Calculated properties

| Compound | Case | Theory | Energy of mixing from MgCdCl4 and MgCdI4 as such sheets [meV/atom] |
|---|---|---|---|
| MgCdICl3 | two-dimensional structure | PBEsol | -1.007 |